According to LDA (VWN), ZrNb2N3 [Immm] (+2.4% biaxial strain in the (100) plane, other dimensions held) has an electronic density of states near the Fermi level (within about 0.2 eV) of 0.396 states/eV per atom.
At the DFT (PBEsol) level, Ni3CuAl4 [P4/mmm] (+1.5% uniaxial strain along [001]) shows an electronic density of states near the Fermi level (within about 0.2 eV) of 0.306 states/eV per atom, an E_strained − E_unstrained of 1.266 meV atom⁻¹ and a stress along the uniaxial loading direction (positive for tension) of 2.083 GPa.
According to DFT (r2SCAN), TaCo2Al [P4/mmm] has an electronic density of states near the Fermi level (within about 0.2 eV) of 0.348 states/eV per atom, a mean Fermi velocity ⟨v_F⟩ of 4.164 10⁵ m/s, a spin polarization P close to the Fermi level of 90.15 %, a G_VRH of 107.5 GPa, a polycrystalline Young's modulus (Hill) of 274.1 GPa and a C11 of 356.7 GPa.
According to DFT (PBEsol), L12 PdAu3 has an electronic density of states near the Fermi level (within about 0.2 eV) of 0.329 states/eV per atom, a mean Fermi velocity ⟨v_F⟩ of 8.414 10⁵ m/s, a G_VRH of 30.34 GPa, a polycrystalline Young's modulus (Hill) of 86.20 GPa, a C11 of 204.0 GPa and a C12 of 169.4 GPa.
According to DFT (PBEsol), Ni3Sn2Bi2 [C2/m] (+1.5% biaxial strain in the (001) plane) has an electronic density of states near the Fermi level (within about 0.2 eV) of 0.469 states/eV per atom, an E_strained − E_unstrained of 3.446 meV atom⁻¹ and an average in-plane stress (tensile positive) of 1.992 GPa.
At the optB88-vdW level, AgCrSeTe [R3m] (+1.5% biaxial strain in the (0001) plane) shows an electronic density of states near the Fermi level (within about 0.2 eV) of 0.480 states/eV per atom, a mean Fermi velocity ⟨v_F⟩ of 3.305 10⁵ m/s, a spin polarization P close to the Fermi level of 99.35 %, a maximum local spin moment of 3.188 μ_B, an E_strained − E_unstrained of 2.472 meV atom⁻¹ and an average in-plane stress (tensile positive) of 0.958 GPa.
At the vdW-DF2 level, NbPtTe4 [C2/m] (remark: doubtful: it relaxed to a cell whose proportions differ from the given one's by over 8%) shows an electronic density of states near the Fermi level (within about 0.2 eV) of 0.737 states/eV per atom.
According to DFT (PBEsol), CsCl-type CoGa (-1.5% biaxial strain in the (001) plane) has an electronic density of states near the Fermi level (within about 0.2 eV) of 0.565 states/eV per atom, a mean Fermi velocity ⟨v_F⟩ of 3.029 10⁵ m/s, an E_strained − E_unstrained of 1.532 meV atom⁻¹ and an average in-plane stress (tensile positive) of -1.437 GPa.
At the DFT (PBE) level, CuGaBTe4 [I-4] shows an electronic density of states near the Fermi level (within about 0.2 eV) of 0.392 states/eV per atom.
According to DFT (PBEsol), BaNb3O6 [R3m] (-1% uniaxial strain along [0001]) has an electronic density of states near the Fermi level (within about 0.2 eV) of 0.331 states/eV per atom, an E_strained − E_unstrained of 1.446 meV atom⁻¹ and a stress along the uniaxial loading direction (positive for tension) of -3.955 GPa.
According to DFT (LDA), WNb [Pm-3m] (at 16 GPa) has an electronic density of states near the Fermi level (within about 0.2 eV) of 0.475 states/eV per atom and a mean Fermi velocity ⟨v_F⟩ of 9.877 10⁵ m/s.
According to DFT (PBEsol), TaMo [R-3m] (+4.5% biaxial strain in the (0001) plane) has an electronic density of states near the Fermi level (within about 0.2 eV) of 0.828 states/eV per atom, an E_strained − E_unstrained of 67.64 meV atom⁻¹ and an average in-plane stress (tensile positive) of 15.02 GPa.
According to DFT (r2SCAN), AuAlTe2 [P-3m1] has an electronic density of states near the Fermi level (within about 0.2 eV) of 0.326 states/eV per atom and a mean Fermi velocity ⟨v_F⟩ of 6.192 10⁵ m/s.
At the DFT (PBE) level, In2Sb2SeSTe4 [Imm2] shows an electronic density of states near the Fermi level (within about 0.2 eV) of 0.352 states/eV per atom.
According to DFT (PBE), BaCuNiSb2 [I-4m2] has an electronic density of states near the Fermi level (within about 0.2 eV) of 0.420 states/eV per atom.
When MnCo2Si (Fm-3m) is measured, the ordered moment is 3.6 μB (L21, for Mn). According to DFT (PBE), Heusler MnCo2Si has an electronic density of states near the Fermi level (within about 0.2 eV) of 0.300 states/eV per atom, a mean Fermi velocity ⟨v_F⟩ of 5.213 10⁵ m/s, a spin polarization P close to the Fermi level of 99.69 % and a maximum local spin moment of 2.890 μ_B.
According to BLYP, ZnTiO3 [Pm-3m] (at 8 GPa) (remark: doubtful) has an electronic density of states near the Fermi level (within about 0.2 eV) of 0.086 states/eV per atom.
At the PBE+D3(BJ) level, PtSTe [R3m] (remark: doubtful) shows an electronic density of states near the Fermi level (within about 0.2 eV) of 0.598 states/eV per atom.
According to revPBE, Ti4VCN4 [Immm] (-1.6% biaxial strain in the (001) plane) has an electronic density of states near the Fermi level (within about 0.2 eV) of 0.442 states/eV per atom.
At the DFT (r2SCAN) level, SrPd2As2 [I4/mmm] (+2% biaxial strain in the (001) plane) (remark: doubtful: the k-mesh, or the interpolation on it, may be too coarse) shows an electronic density of states near the Fermi level (within about 0.2 eV) of 0.389 states/eV per atom.
At the DFT (PBEsol) level, PrAu2Cd [Fm-3m] (remark: not the ground state) shows an electronic density of states near the Fermi level (within about 0.2 eV) of 2.668 states/eV per atom, a mean Fermi velocity ⟨v_F⟩ of 1.416 10⁵ m/s, a spin polarization P close to the Fermi level of 75.27 % and a maximum local spin moment of 1.966 μ_B.
At the vdW-DF-cx level, PtCu [I41/amd] shows an electronic density of states near the Fermi level (within about 0.2 eV) of 0.788 states/eV per atom and a mean Fermi velocity ⟨v_F⟩ of 2.858 10⁵ m/s.
According to rev-vdW-DF2, Ge2Ti2Te5 [P-3m1] (+3% uniaxial strain along [11-20], other dimensions held) has an electronic density of states near the Fermi level (within about 0.2 eV) of 0.769 states/eV per atom, an E_strained − E_unstrained of 5.544 meV atom⁻¹ and a stress along the uniaxial loading direction (positive for tension) of 2.216 GPa.
At the DFT (r2SCAN) level, Zr5C3Si2 [R-3m] (at 3 GPa) (remark: doubtful: the average over energy may be far from the value at the Fermi level itself, and can even change the other way) shows an electronic density of states near the Fermi level (within about 0.2 eV) of 0.303 states/eV per atom.
At the AM05 level, CrSi [Pm-3m] shows an electronic density of states near the Fermi level (within about 0.2 eV) of 1.188 states/eV per atom, a mean Fermi velocity ⟨v_F⟩ of 3.386 10⁵ m/s, a spin polarization P close to the Fermi level of -9.36 %, a maximum local spin moment of 0.691 μ_B and an energy per atom referenced to the P213 structure of 234.2 meV atom⁻¹.
At the LAK level, NbMoN2 [P-3m1] shows an electronic density of states near the Fermi level (within about 0.2 eV) of 0.378 states/eV per atom and a mean Fermi velocity ⟨v_F⟩ of 6.260 10⁵ m/s.
At the DFT (LDA) level, MoAg [Cmmm] (-1.2% uniaxial strain along [100]) shows an electronic density of states near the Fermi level (within about 0.2 eV) of 0.653 states/eV per atom and a mean Fermi velocity ⟨v_F⟩ of 5.864 10⁵ m/s.
According to DFT (PBEsol), TaAsCl [R3m] has an electronic density of states near the Fermi level (within about 0.2 eV) of 0.458 states/eV per atom.
At the WC level, TaTi3Si4 [Pmmm] shows an electronic density of states near the Fermi level (within about 0.2 eV) of 0.580 states/eV per atom.
According to DFT (LDA), PbSnBi2 [R3m] has an electronic density of states near the Fermi level (within about 0.2 eV) of 0.354 states/eV per atom and a mean Fermi velocity ⟨v_F⟩ of 3.476 10⁵ m/s.
At the DFT (PBEsol) level, L21 MnFe2Al (on the lattice of VFe2Al) (remark: doubtful) shows an electronic density of states near the Fermi level (within about 0.2 eV) of 0.456 states/eV per atom and a spin polarization P close to the Fermi level of 82.24 %.
At the AM05 level, CoPd2NiGe4 [Pm] shows an electronic density of states near the Fermi level (within about 0.2 eV) of 0.326 states/eV per atom.